DFT results

Compound  Symmetry  Theory  Remark  Excess enthalpy over a mechanical mixture of R3̄m RhPdO₂ and R3̄m RhPtO₂ [meV atom⁻¹]
Rh₃PdPt₂O₆  C2/m  mBEEF  doubtful: it includes the strain energy of another functional's geometry  2.950